reaction Hacac* → acac* + H* on Al-terminated Ni2Al3(10-11), Hacac: acetylacetone (enol), acac: acetylacetonate / rev-vdW-DF2 (remark: not checked against measurements) / reaction energy (each species adsorbed separately): -0.80 eV
the reaction Al(CH3CH(CH2)CH3)(acac)* → Al(acac)* + CH3CH(CH2)CH3* on Al-terminated NiAl(100), acac: acetylacetonate / r2SCAN+rVV10//rev-vdW-DF2 (remark: this method puts whole depositions too far uphill) / reaction energy (each species adsorbed separately): 0.57 eV
decomposition of surface-bound HCHO to surface-bound HCO and hydrogen adatom on Rh(100) / RPBE//rev-vdW-DF2 (remark: not checked against measurements) / reaction energy (each species adsorbed separately): -0.56 eV
Ge(001)-(2×1):H surface, apart from the reacting sites, reaction C2H5* → H* + C2H4(g) (β-hydride elimination; the group's β H atom goes to the Ge atom that bore the alkyl) at the two atoms of one dimer (Ge-C2H5 and Ge-H), 2.56 nm² cell / ωB97M-V//r2SCAN+rVV10 (remark: not checked against measurements; other bonds change too) / reaction energy (to the separated products): 2.80 eV / reaction energy (to the adsorbed products, before desorption): 2.60 eV / desorption energy of the gaseous product: 0.20 eV
the reaction Cu(CF3C(O)CC(CF3)O)(hfac)* → Cu(hfac)* + CF3C(O)CC(CF3)O* on Al/Cu-terminated η2-CuAl(001) (axes b < c < a), hfac: hexafluoroacetylacetonate / rev-vdW-DF2 (remark: this method puts whole depositions too far uphill) / reaction energy (each species adsorbed separately): -0.63 eV
the reaction Al(N(CH3)2)2(Me-amd)* → Al(N(CH3)2)2* + Me-amd* on Al/Ru-terminated RuAl(110), Me-amd: N,N'-dimethylacetamidinate / r2SCAN+rVV10//rev-vdW-DF2 (remark: this method puts whole depositions too far uphill; the slab's lower magnetic state isn't used) / reaction energy (each species adsorbed separately): -0.10 eV
cleavage of HCHO* into HCO* and H* on the (111) face of iridium predosed with 2.5 Me-amd per square nanometre, 1.61 nm² cell, Me-amd: N,N'-dimethylacetamidinate / RPBE//rev-vdW-DF2 (remark: not checked against measurements) / reaction energy (each species adsorbed separately): -0.56 eV
CH3CH2OH(ads) → CH3CH2O(ads) + H(ads) on acetylacetonate-covered Mo(110) (2.3 ligands/nm²), 1.75 nm² cell, acac: acetylacetonate / RPBE//rev-vdW-DF2 (remark: not checked against measurements; the layer has a lower arrangement that the search missed) / reaction energy (each species adsorbed separately): -1.06 eV